Simulation summary

With r2SCAN, we obtain for the BiTa3O9 (021) surface (#11) (on: anion) an adsorption energy of atomic hydrogen on a surface anion of -0.78 eV.
With r2SCAN+U, we obtain for the Mg3Co3(AsO4)4 (010) surface (#2) (on: anion) an adsorption energy of atomic hydrogen on a surface anion of -2.86 eV.
With r2SCAN+U, we obtain for the (010) surface of FeTiO3 (Cc) an adsorption energy of atomic hydrogen on a surface anion of -0.27 eV.
Calculations on the hollandite BaTi6O12 (110) surface (#87) with r2SCAN+U yield an adsorption energy of atomic hydrogen on a surface anion of 0.21 eV.
With r2SCAN, we obtain for the ilmenite-type ZnTiO3 (01-12) surface (#148) (on: anion) an adsorption energy of atomic hydrogen on a surface anion of 0.28 eV.
With r2SCAN+U, we obtain for the MnWO4 (010) surface (#13) (on: anion) an adsorption energy of atomic hydrogen on a surface anion of 0.11 eV.
With r2SCAN, we obtain for the ilmenite-type MgSnO3 (0001) surface an adsorption energy of atomic hydrogen on a surface anion of 1.55 eV.
With r2SCAN+U, we obtain for the (10-10) surface of wurtzite CoO (P63mc) an adsorption energy of atomic hydrogen on a surface anion of -0.09 eV.
Calculations on the (01-12) surface of ReSbO6 (R-3) (on: anion) with r2SCAN yield an adsorption energy of atomic hydrogen on a surface anion of -0.72 eV.
With r2SCAN+U, we obtain for the YMoO3 (121) surface (#62) an adsorption energy of atomic hydrogen on a surface anion of -0.53 eV.
Calculations on the mullite-type Bi2Fe4O9 (100) surface with r2SCAN+U yield an adsorption energy of atomic hydrogen on a surface anion of -1.09 eV.
Calculations on the (010) surface of Ba4Mo3O10 (I4/mmm) (on: anion) with r2SCAN+U yield an adsorption energy of atomic hydrogen on a surface anion of -0.49 eV.
Calculations on the Sr2Ir3O8 (100) surface (#12) with r2SCAN yield an adsorption energy of atomic hydrogen on a surface anion of -0.67 eV.
With r2SCAN+U, we obtain for the Li4Ti2V3O10 (001) surface (#2) (on: anion) an adsorption energy of atomic hydrogen on a surface anion of 0.82 eV.
With r2SCAN, we obtain for the (01-12) surface of Ba2YBiO6 (R-3) (on: anion) an adsorption energy of atomic hydrogen on a surface anion of -1.49 eV.
With r2SCAN+U, we obtain for the (100) surface of Gd2TiO5 (Pnma) (on: anion) an adsorption energy of atomic hydrogen on a surface anion of -0.04 eV.